With HSE06 hybrid DFT, we obtain for NbCo3NiAg (space group R3m) (at 4 GPa) (remark: doubtful) a volume of 13.0 Å³/atom.
Calculations on Ti6O (space group P-31m) (-3.6% biaxial strain in the (11-20) plane) with TM yield a calculated band gap of 0.00 eV.
Calculations on rhombohedral Ag₂MoBr₆ (space group #148) (under uniaxial strain of +0.5% in the [112̄0] direction) with r2SCAN+rVV10 yield a lattice constant a of 6.861 Å, a lattice constant c of 17.81 Å, a density of 5.408 g/cm³, a mean distance to the nearest neighbour of 2.623 Å, a shortest distance from Ag to its first shell of neighbours of 2.808 Å and a longest distance from Ag to its first shell of neighbours of 2.864 Å.
With DFT (PBEsol), we obtain for trigonal Ca₃Au₂Zn₂Sb₄ (space group #164) (biaxially strained by -1.2% in the (0001) plane) a density of states within about 0.4 eV of the Fermi level of 0.153 states/eV per atom, an energy relative to the unstrained cell of 3.432 meV/atom and a mean in-plane stress, positive in tension of -1.805 GPa.
With WC, we obtain for ScBr2I (space group P63/mmc) (remark: doubtful: it includes the strain energy of another functional's geometry) a formation energy of -1.33 eV/atom.
Calculations on Fe3Pt2Ni (space group C2/m) with HSE12s yield a calculated band gap of 0.00 eV.
With r2SCAN meta-GGA, we obtain for cubic LiTiIrSi (space group #216) a formation energy of -0.94 eV/atom.
Calculations on triclinic C₈H₆I₄ (space group #2) with EV93 yield a hole mass (harmonic mean over directions) of 1.307 m_e.
With revTPSS, we obtain for trigonal TaMo₂Si₂C₅ (space group #156) a density of states within about 0.2 eV of the Fermi level of 0.461 states/eV per atom.
Calculations on tetragonal Ag₂PbSiO₄ (space group #82) with r2SCAN meta-GGA yield a calculated smallest direct gap of 1.959 eV.
With HSEsol, we obtain for delta-AuSn (space group #194) a density of states within about 0.2 eV of the Fermi level of 0.294 states/eV per atom and a mean Fermi velocity of 13.03 10⁵ m/s.
Calculations on monoclinic Mg₄Se₂I₃Br (space group #8) with GW (G0W0 from r2SCAN) yield a calculated smallest direct gap of 4.307 eV.
Calculations on 1T-PdSe2 (space group P-3m1) (+3.6% shear strain between [0001] and [1-100]) with r2SCAN+SOC yield a density of states within about 0.2 eV of the Fermi level of 0.377 states/eV per atom, a mean Fermi velocity of 4.980 10⁵ m/s, an energy relative to the unstrained cell of 1.314 meV/atom and a shear stress of 0.583 GPa.
Calculations on CsMoSeO6 (space group P312) (on the lattice of CsMoTeO6) with DFT (PBEsol) yield a density of states within about 0.2 eV of the Fermi level of 0.181 states/eV per atom.
Calculations on downeyite (selenium dioxide) (under +4.5% shear between [110] and [001]) with B3LYP yield an onset of strong absorption (10 per μm) of 5.767 eV, a reflectance at 589 nm of 10.88 %, a refractive index at 589 nm of 1.984, an extinction coefficient at 589 nm of 0.000, a refractive index at 193 nm of 2.890 and an extinction coefficient at 193 nm of 0.880. When unstrained SeO2 (P42/mbc) is measured, the refractive index is 1.76 (at 589 nm).
Calculations on rhombohedral MgCuCl₃ (space group #148) with B3LYP yield a calculated band gap of 4.77 eV.
Calculations on CoNi3Au2Sn8 (space group Pm) with GAM yield a density of states within about 0.4 eV of the Fermi level of 0.389 states/eV per atom.
Calculations on C16H8Br2As2O2 (space group P21/c) with r2SCAN+D3(BJ) (remark: doubtful: the cells may differ in a second way, such as a distortion that only some of them made, so their differences needn't come from the stated change) yield a volume of 12.0 Å³/atom.
With MACE-MPA-0 (machine-learned potential), we obtain for rhombohedral CoAg (space group #166) (under 4 GPa) a volume of 14.2 Å³/atom.
With rSCAN, we obtain for tetragonal cesium tetrafluoromanganate(II) (space group #139) (remark: doubtful: it includes the strain energy of another functional's geometry) a formation energy of -2.98 eV/atom.
With r2SCAN meta-GGA, we obtain for monoclinic IrSn₂ (space group #12) a calculated band gap of 0.00 eV. When IrSn2 (Fm-3m) is measured, the band gap is 0 eV (a metal, no gap).
With GW (G0W0 from PBE), we obtain for In4Si3GeO14 (space group R-3m) a calculated smallest direct gap of 3.787 eV and a median energy of the optical transitions of 12.26 eV.
Calculations on rhombohedral Ti₂CoVSi₂ (space group #160) with vdW-DF-cx yield a magnetic moment of 0.25 μB/atom.
With WC, we obtain for orthorhombic KRhGeS₄ (space group #74) a volume of 20.9 Å³/atom.